Calculated properties

crystal  system  method  remark  oxygen-17 quadrupolar coupling C_Q [MHz]
a-InGaZnO4 obtained at a quenching rate of 3 K ps⁻¹  O atom (bonded to 1 In, 1 Ga and 1 Zn; 2.97 Å from the defect) at an O vacancy (charge 0; the missing O was bonded to 2 In and 1 Zn; nearest metals Zn at 1.6 Å, In at 1.9 Å, In at 1.9 Å, Ga at 3.3 Å and Zn at 3.6 Å)  HSE06 on r²SCAN geometries  such values missed their lab check; a learned potential made the glass  5.86